Computed values

trigonal RbLiCd<sub>2</sub>Bi<sub>2</sub> (space group #164), temperature: 600, doping: 20 / r²SCAN with spin-orbit coupling / n-type conductivity mass at 600 K and a doping level of 10²⁰ cm⁻³: 0.21 m₀ / conductivity effective mass at a hole concentration of 10²⁰ cm⁻³ and 600 K: 0.37 m₀ / (S²σ)_max for hole doping (CRTA, τ = 10 fs, T = 600 K): 18.6 μW/(cm K²) / best-axis power factor S²σ at optimal hole doping at 600 K for a relaxation time of 10 fs: 24.1 μW/(cm K²)
B20 PtAl / r2SCAN / ħω_p (minimum over directions): 2.91 eV / largest plasma energy ħω_p along any direction: 2.91 eV / root-mean-square band velocity at E<sub>F</sub>: 5.85 10⁵ m/s / ρλ product: 37.0 10⁻¹⁶ Ω m² / best-axis resistivity scaling figure of merit ρ<sub>0</sub> × λ: 37.0 10⁻¹⁶ Ω m² / resistivity scaling figure of merit ρ<sub>0</sub> × λ (worst axis): 37.0 10⁻¹⁶ Ω m²
Ba2Mg(BO3)2 (space group R-3m) / HSE06 (remark: without LO-TO splitting) / highest Γ-point phonon frequency: 1251 1/cm
orthorhombic PbSn<sub>2</sub>Cl<sub>6</sub> (space group #62) / r²SCAN+rVV10 / pressure derivative of the average refractive index (dn/dP): 56.73 10⁻³ per GPa / largest stress-optical coefficient: 38.59 per TPa / highest AO figure of merit for longitudinal acoustic waves: 215.82 10⁻¹⁵ s³/kg / largest Brillouin scattering figure of merit n⁷p²/ρv: 1652 10⁻⁹ m² s/kg
hexagonal SrNiAsH<sub>2</sub> (space group #187) / r2SCAN / net spin moment: 0.0 μ_B/atom
rhombohedral Li<sub>2</sub>Mg<sub>2</sub>S<sub>3</sub> (space group #166) / r2SCAN / net spin moment: 0.0 μ_B/atom
tetragonal CuGaSi<sub>2</sub>As<sub>4</sub> (space group #82) / r²SCAN+rVV10 / ε(0): 15
ThSbN (space group P4/nmm) / r²SCAN+rVV10, for the best-conducting or the mean polarisation / energy of the lowest-lying plasmon mode for the most conducting or the mean polarization: 14.76 eV
orthorhombic Ba<sub>2</sub>SrI<sub>6</sub> (space group #71) / r²SCAN+rVV10 (remark: without LO-TO splitting) / highest Γ-point phonon frequency: 98 1/cm
orthorhombic PdSiSe (space group #29) / HSE06 / theoretical bandgap energy: 0.4 eV
Be2Ga2O5 (space group C2221) / r2SCAN / cell volume per atom: 9 A^3/atom
TiSi17N24 (space group Pm) / r2SCAN / enthalpy of formation: -1.3 eV/atom